Calculated properties

a mean-field microkinetic model on rev-vdW-DF2 (worse than guessing on published processes) run on Ir(Me-amd)(CO)₂-based thermal ALD of iridium on iridium (111) with SiH₄ as the second reactant, doses: 10 Pa for 2 s then 100 Pa for 10 s, with 5 s purges, Me-amd: N,N'-dimethylacetamidinate (remark: this model missed its lab check; the model has no sink for the precursor's carbon, so any that stays limits growth; no growth of Ir, with solid Si favoured; that may be false, as this functional puts deposition too far uphill; not yet steady) finished: net Ir growth per cycle (200 °C) = 0.095 atoms/nm²
a mean-field microkinetic model on RPBE//rev-vdW-DF2 (worse than guessing on published processes) run on thermal ALD of IrSi on Si-terminated IrSi(011) (b < a < c setting) using Ir(acac)3 followed by SiH₂I₂, doses: 10 Pa for 2 s then 100 Pa for 10 s, with 5 s purges, acac: acetylacetonate (remark: this model missed its lab check; growth from the precursor alone may be false; the model has no sink for the precursor's carbon, so any that stays limits growth; some by-products' volatility is assumed; no growth of IrSi; that may be false, as this functional puts deposition too far uphill) finished: net Ir growth per cycle (300 °C) = 0.00 atoms/nm², net Si growth per cycle (300 °C) = 0.00 atoms/nm², net Ir growth per cycle (400 °C) = 0.00 atoms/nm², net Si growth per cycle (400 °C) = 0.00 atoms/nm²